DFT results

amorphous Si67Al33 oxynitride with 50% N by r²SCAN with HSE06's shift (remark: a learned potential made the glass) -> calculated band gap energy by the Tauc method 5.15 eV, refractive index n at λ = 633 nm 1.816
amorphous As₂₀Ge₁₇Se₆₃ by r²SCAN with HSE06's shift (remark: a learned potential made the glass; this method failed a lab check: Tauc gap, between like materials) -> calculated band gap energy by the Tauc method 1.64 eV